Computed values

Calculations on the reaction HCOOH* → COOH* + H* on Ir(211) precovered with 9.1 CO per nm² (1.09 nm² cell) with harmonic transition-state theory on RPBE//rev-vdW-DF2 yield a lg(k_rev/s⁻¹) at 300 °C, site-normalised, unit coverages of 3.4.

With harmonic transition-state theory on r²SCAN+rVV10//rev-vdW-DF2, we obtain for the reaction MoCp2Cl2* + Si(CH3)3* → MoCp2Cl* + SiCl(CH3)3* on Mo(110) (remark: the same calculation in rev-vdW-DF2 missed its lab check on barriers; an adsorbate's ring lies on the surface, and has nearly left its metal; the barrier may be far too high, as the path may not begin at the reactant's lowest pose) a lg(k_rev/s⁻¹) at 300 °C, site-normalised, unit coverages of -28.6.